Simulation summary

When SbTe2Ti2 (space group R-3m) is calculated with rVV10, the lowest optical phonon at the zone centre (negative if imaginary) is 65.07 cm⁻¹. When alpha′-Ag3In (space group Pm-3m) is calculated with rSCAN, the density of states within about 0.2 eV of the Fermi level is 0.291 states/eV per atom and the mean Fermi velocity is 12.64 10⁵ m/s. We ran HISS on the (010) surface of Ag2Te2Se (space group C2/m) (8.2 Å film) (remark: doubtful: it includes the strain energy of another functional's geometry) and found that its surface energy is 0.27 J/m². When AuMg4Pd3 (space group R-3m) is calculated with DFT (r2SCAN), the volume is 16.1 Å³ per atom. We ran PBEsol+DMFT on the neutral v_F defect in Cs2F6NaTi (space group Fm-3m) (30 atoms per supercell) and found that its largest lasting moment of a d shell in the paramagnet is 1.954 μB and its largest instantaneous moment of a d shell is 2.045 μB. We ran r2SCAN+rVV10+SOC on the (100) surface of AuAg2In (space group I-4m2) (4.2 Å film) and found that its computed band gap is 0.00 eV. When Co5Ni6Pd (space group Cmmm) is calculated with r2SCAN+rVV10, the density of states within about 0.4 eV of the Fermi level is 0.872 states/eV per atom, the spin polarisation near the Fermi level is -69.54 % and the largest spin moment on one atom is 2.078 μB. We ran r2SCAN+SOC on BMo4Si (1 0 1) (space group P4/mcc) (slab thickness = 3.7 Å) and found that its computed band gap is 0.00 eV. We ran HSE03 on S5Se3 (space group P1) and found that its computed band gap is 2.22 eV. When the Al_Ru defect in orthorhombic B2Ru (site fraction 1/8) is calculated with r2SCAN-L, the substitution energy is 1.54 eV. We ran r2SCAN+rVV10 on ClO2SbSr (1 1 0) (space group P21/m) (slab thickness = 10.5 Å) and found that its computed smallest direct gap is 3.586 eV. We ran DFT (r2SCAN) on AuPSr (0 0 1) (space group P213) (slab thickness = 9.8 Å) and found that its electron affinity is 3.47 eV.